DFT results

compound	case	theory	remark	result
pristine copper (111) substrate	Co atom (in C11H10Co2O5; bonded to 5 C, and to Cu of the surface) of the adsorbed product of the step CCTBA → CO* + C11H10Co2O5* (CCTBA dissociates at its Co-C bond), coverage 1.14 per nm²	r2SCAN+rVV10	the product may have lower forms	shortest Co–C bond length 1.76 Å; largest bond length d(Co–C) 2.16 Å; cobalt–copper bond distance to the surface 2.73 Å; z coordinate relative to the highest non-hydrogen atom of the slab without adsorbate 2.3 Å
bare W(110)	Co atom (in C11H10Co2O5; bonded to 4 C and Co, and to 2 W of the surface) of the adsorbed product of the step CCTBA → CO* + C11H10Co2O5* (CCTBA dissociates at its Co-C bond), coverage 0.88 per nm²	r2SCAN+rVV10	the product may have lower forms	shortest Co–C bond length 1.90 Å; largest bond length d(Co–C) 1.94 Å; cobalt–cobalt bond length 2.52 Å; smallest r(Co–W) to a substrate atom 2.42 Å; maximum Co–W bond distance to the substrate 2.68 Å; z coordinate relative to the highest non-hydrogen atom of the slab without adsorbate 1.9 Å